Calculated properties

## gallium monophosphide, O at the P position complexed with an interstitial H atom, charge +2, Cs symmetry, local vibrational mode: the 2nd highest of 4, a bend or wag of H across its bond to O
r2SCAN meta-GGA results
H→D isotope shift of the defect's harmonic vibrational frequency: -272.5 cm-1
H/D wavenumber ratio in the harmonic approximation on deuteration of the defect: 1.380
harmonic wavenumber shift Δν on substituting ¹⁸O for ¹⁶O at the defect's oxygen site: -2.1 cm-1

## alpha-aluminum(III) oxide, Zn at the Al position complexed with an interstitial H atom, charge -1, spin 1/2, about C3 symmetry, nucleus: Zn with 1 H at 1.77 Å and 6 O at 1.99 to 2.15 Å, part of the defect, 1.77 Å from the atom with the most spin
DD-PBE0 on HSE06 geometries results
remark: this charge is never the stable one; the isotropic part lacks core polarization
a_iso(⁶⁷Zn): -11.3 MHz
⁶⁷Zn dipolar hyperfine coupling T (A∥ = a_iso + 2T): 6.38 MHz